When substitutional Sc on the Al site in alpha-aluminium oxide (charge +1, spin 1/2, about C1 symmetry, nucleus: Al with 6 O at 1.82 to 2.01 Å, 2.01 Å from the atom with the most spin) is calculated with PBEsol on HSE06 geometries, the e²qQ/h of ²⁷Al is 3.56 MHz and the Voronoi atomic spin population ρ is -0.003 electrons.
When Zr on Al's site in wurtzite AlN (P63mc) (charge 0, spin 1/2, about Cs symmetry, nucleus: Al with 4 N at 1.87 to 1.92 Å, 2.95 Å from the atom with the most spin, mean of 2 alike) is calculated with PBEsol on HSE06 geometries, the e²qQ/h of ²⁷Al is -4.09 MHz and the Voronoi atomic spin population ρ is 0.023 electrons.